As measured, undoped Sb2S3 (antimonite, Pnma) has a band gap of 1.7 eV.
Task: estimate the DFT (LDA) result for a Br_S center (site 1 of 6) in Sb2S3 (space group No. 2) (1/24 substitution).
Answer: calculated widest gap near the Fermi level 0.942 eV and calculated gap between filled and empty levels 0.000 eV

Task: estimate the DFT-HSE06 result for Ga2Al4AsSb5 (space group No. 156).
Answer: calculated widest gap near the Fermi level 0.923 eV and calculated gap between filled and empty levels 0.923 eV

Task: estimate the DFT-HSE06 result for a S_O center (site 1 of 3) in Cd2Mn3O8 (space group No. 12) (1/16 substitution) (remark: not the ground state).
Answer: calculated widest gap near the Fermi level 2.562 eV, calculated gap between filled and empty levels 2.562 eV, net spin moment of the cell 18 μB and largest spin moment on one atom 2.852 μB

Task: estimate the r2SCAN+SOC result for Cd substituting for Na (site 1 of 2) in Na3Mg2BiO6 (space group C2/m) (1 in 12) (remark: doubtful).
Answer: calculated widest gap near the Fermi level 2.161 eV

Experiment gives WSi2 (hexagonal, P6222) a band gap of 0.4 eV (film, from temperature dependence of resistivity, resistivity versus temperature).
Task: estimate the DFT-HSE06 result for a Be_Si center in β-WSi2 (1/18 substitution).
Answer: calculated widest gap near the Fermi level 0.258 eV and calculated gap between filled and empty levels 0.000 eV

Task: estimate the DFT-HSE06 result for a V_Se^{0} center (site 1 of 2) in Cu2FeSiSe4 (space group No. 42) (32-atom supercell).
Answer: calculated widest gap near the Fermi level 1.015 eV, calculated gap between filled and empty levels 1.015 eV, net spin moment of the cell 0.000 μB and largest spin moment on one atom 3.503 μB

Q: What does r2SCAN+D3(BJ)-ATM give for a Bi_Te^{0} center in Sr3Bi2S4Te2 (space group No. 166) (33-atom supercell) (remark: doubtful: the moment doesn't fit the electron count, so bands are partly filled on this k-mesh)?
A: The calculated widest gap near the Fermi level is 0.972 eV and the calculated gap between filled and empty levels is 0.000 eV.

Task: estimate the DFT-r2SCAN result for Ta substituting for Ag in AgNCO (space group P21/m) (1 in 8).
Answer: calculated widest gap near the Fermi level 0.409 eV and calculated gap between filled and empty levels 0.347 eV